Calculated properties

Calculations on the reaction Ni(CH3N(CH3)CH2CHN(CH3)CH3)Cl2* → NiCl2* + CH3N(CH3)CH2CHN(CH3)CH3* on Ni-terminated δ-Ni2Si(100) (axes b < a < c) with RPBE//rev-vdW-DF2 (remark: the top lies below the separated reactants or products) yield a barrier height from the adsorbed reactant to the transition state of -0.08 eV.
With r²SCAN, we obtain for polar Pca2₁ HfO₂ containing La on 6.25% of cation sites together with compensating O-site vacancies on 1.56% of O sites (+2% biaxially strained (111) film, disorder represented by a single Hf₃₀La₂O₆₃ SQS, concerted polarization flip along the tetragonal pathway) (remark: the same calculation in r2SCAN+rVV10 missed its lab check; the tetragonal structure is distorted; real films switch at far lower fields) an intrinsic coercive field from the maximum slope of the switching path, forward of 25.4 MV/cm and a homogeneous-switching coercive field from the path's steepest slope, backward of 5.9 MV/cm.
With r²SCAN on HSE06 geometries, we obtain for the Al(Si)-Si(C) associate in 4H-SiC (4H polytype, charge 0, spin 1/2, on the quasi-cubic site of C and the quasi-cubic site of Si, about C3v symmetry, nucleus: Si with 3 Si at 2.16 to 2.17 Å and 1 Al at 2.36 Å, part of the defect and with the most spin) a spin-up minus spin-down electron count in the atom's Voronoi cell of 0.399 electrons.
With harmonic transition-state theory on RPBE//rev-vdW-DF2, we obtain for the reaction Si2H6* → 2 SiH3* on Si-terminated C54-TiSi2(111) precovered with 1.7 C6H6 per nm² (1.82 nm² cell) (remark: an adsorbed state may be short-lived; it may split as it lands; the saddle is mainly another motion than the bond's breaking; further bonds break past the saddle; the reactant is unbound in this method, so this means little) a decadic logarithm of the forward rate coefficient in s⁻¹ at 200 °C of 8.1, a decadic logarithm of the forward rate coefficient in s⁻¹ at 300 °C of 8.8 and a decadic logarithm of the forward rate coefficient in s⁻¹ at 400 °C of 9.2.
With HSE06 on r²SCAN geometries, we obtain for Si3Ge (P-4m2) with Sb on 1.04% of the Si sites (3.8×10²⁰ cm⁻³) (ordered alloy, periodic array of neutral dopants, site beside 2 Si and 2 Ge, at the undoped r2SCAN lattice, site symmetry mm2, no spin-orbit coupling) (remark: not checked against measurements; another form is close in energy, and other methods may prefer it) a ΔEV on doping (host-core aligned) of -0.019 eV, a retained spectral weight at the valence band maximum (VBM) of 100 %, an atom-projected weight of Sb at the valence band edge EV of 1.3 %, an EC(doped) − EC(undoped) with the host cores aligned of -0.053 eV, a conduction-band-edge spectral weight after doping of 100 % and a projection of the CBM state onto Sb of 1.9 %.
Calculations on one impact of a neutral 25 eV Ar atom on bare Ge(100), with buckled dimers (p(2×2)) (incident along the normal, on a line that passes 0.78 Å from Ge 3.0 Å below the top and 1.28 Å from Ge 4.4 Å below the top, slab at 0 K, depths below the host's highest atom, negative above it) with r²SCAN molecular dynamics (remark: one trajectory, not a mean) yield a slab kinetic energy at 540.5 fs of 3.60 eV.
Calculations on a surface Rh atom (bonded to 9 Rh, and to 2 C of the adsorbate; 0.2 Å above the adsorbate-free surface's top heavy atom) beside the adsorbed product of the step Et* → CH2=CH2* + H* (earlier: Et is adsorbed alone) on pristine rhodium (111) substrate (adsorption density 1.01 nm⁻²) with r²SCAN on r²SCAN+rVV10 geometries (remark: the product may have lower forms) yield an atoms-in-molecules (AIM) charge on Rh in the ground state of 0.07 e and a Bader charge on core-ionised Rh, counting the hole's positive charge of -0.06 e.
Calculations on interstitial H near the interface of Al2O3 on 4H-SiC(0001) (0.4 Å into the amorphous Al2O3 from interface 2, the C face, (000-1), of 4H-SiC against Al2O3, bonded to 1 C at charge +1, bonded to 1 C at charge -1) with HISS (remark: one site in one model; shallow levels aren't counted; includes a wider rearrangement of the stack) yield an equilibrium charge state for EF = E_VBM of 4H-SiC of 1 e and a stable charge state at the CBM of 4H-SiC of -1 e.
Calculations on N(CH₃)₂ ligand loss, Mo((CH₃)₃CN)2(N(CH₃)₂)2(ads) → Mo((CH₃)₃CN)2(N(CH₃)₂)(ads) + N(CH₃)₂(ads), on Mo(321) with 16.2 B atoms/nm² preadsorbed (surface cell area 1.67 nm²) with RPBE//rev-vdW-DF2 yield a transition-state energy referenced to the vapour-phase reactant of -0.47 eV and a transition-state energy relative to that on the clean surface, both referenced to the gas phase of -0.29 eV.
With HSE, we obtain for O-deficient site (V_O) with added N close to the a-Al₂O₃/a-InGaZn₄O₇ interface (within non-crystalline Al₂O₃, 0.7 Å from interface no. 1) (remark: one site in one model; this method missed its lab check) a 0/-1 CTL referenced to the VBM of amorphous InGaZn₄O₇ of 2.23 eV.
With r²SCAN, we obtain for a C dangling bond (three Si back bonds) near the interface of SiO₂ with the polar faces of 4H-SiC (0.8 Å into the 4H-SiC from interface 2, the C face, (000-1), of 4H-SiC against SiO2, total charge +1, reaction: C-H → bare C + H in a nearby bond) (remark: one path at one site in one model; the products have a lower arrangement; only H's modes are counted; the same calculation in HSE06 missed its lab check) a zero-point energy of the transition state minus that of the reactant state, with hydrogen of -0.138 eV, a ZPE correction to the forward barrier (D) of -0.098 eV, a ΔZPE of the reverse barrier with hydrogen of -0.141 eV, a zero-point contribution to the barrier of the back reaction with deuterium of -0.100 eV, a zero-point energy of the products minus that of the reactants, with hydrogen of 0.003 eV and a zero-point vibrational energy (ZPVE) correction to the energy of reaction, deuterium case of 0.002 eV.
With DD-PBE0 on HSE06 geometries, we obtain for the F(O)-Ti(Hf) associate in orthorhombic HfO₂ (Pca2₁) (charge -1, spin 1, on the O site with 3 Hf at a mean 2.10 Å, about C1 symmetry, nucleus: Ti with 6 O at 2.16 to 2.39 Å and 1 F at 2.20 Å, part of the defect and with the most spin) (remark: not checked against measurements; the electron may be partly the host's own) a ⁴⁷Ti QCC of -24.5 MHz.
Calculations on a substrate-free Hf₀.₅Zr₀.₅O₂ film 6 cation layers thick, cut parallel to the (101) plane of the tetragonal P42/nmc crystal ((hkl) relative to a 3.6 Å × 3.6 Å × 5.2 Å cell, planes alternately Hf and Zr, adsorbate-free, 2 Nd on Hf sites with 1 V_O per 45 Å² cell, dopants one cation layer below the surface) with r²SCAN on r²SCAN+rVV10 geometries (remark: the same calculation in r2SCAN+rVV10 missed its lab check; the doped film is only metastable; includes the doped film's leaving its phase with the dopants in the middle) yield an E_seg (vs. film center, < 0 favorable) of -0.070 eV per Nd.
Calculations on the reaction Al(CH3)2* → Al(CH3)* + CH3* on Al-terminated NiAl(100) with harmonic transition-state theory on r²SCAN+rVV10//rev-vdW-DF2 (remark: the same calculation in rev-vdW-DF2 missed its lab check on barriers) yield a decadic logarithm of the forward rate coefficient in s⁻¹ at 200 °C of 10.8, a decadic logarithm of the forward rate coefficient in s⁻¹ at 300 °C of 11.1, a decadic logarithm of the forward rate coefficient in s⁻¹ at 400 °C of 11.3 and a log10(k_rev/s⁻¹) at 300 °C, per site at unit coverages of 3.4.
With HSE, we obtain for the Fe(Ga)-Ge(Ga) associate in β-Ga₂O₃ (charge +1, spin 5/2, on the Ga site with 4 O at a mean 1.84 Å and the Ga site with 6 O at a mean 2.00 Å, about C1 symmetry, nucleus: O with 2 Ga at 1.84 Å and 1 Fe at 1.96 Å, 1.96 Å from the atom with the most spin) a ¹⁷O isotropic hyperfine coupling constant of -15.7 MHz, a uniaxial hyperfine constant b of the oxygen-17 nucleus (A∥ = a + 2b) of -1.98 MHz, a nuclear quadrupole coupling constant of ¹⁷O of 5.80 MHz, a η_EFG of 0.17, a spin-up minus spin-down electron count in the atom's Voronoi cell of 0.110 electrons and a PAW-sphere s spin population of the atom of 0.009 electrons.
With r²SCAN, we obtain for the Mg(Si)-Zr(Si) associate in alpha-quartz SiO₂ (defect charge of -2) a net atomic charge from Bader analysis for one O atom 1.0 Å from the center of the defect of -1.27 e, a net atomic charge from Bader analysis for one O atom 2.2 Å from the center of the defect of -1.59 e, a net atomic charge from Bader analysis for one O atom 2.6 Å from the center of the defect of -1.49 e, a net atomic charge from Bader analysis for one O atom 2.7 Å from the center of the defect of -1.58 e, a net atomic charge from Bader analysis for one O atom 3.0 Å from the center of the defect of -1.48 e and a net atomic charge from Bader analysis for one O atom 3.1 Å from the center of the defect of -1.58 e.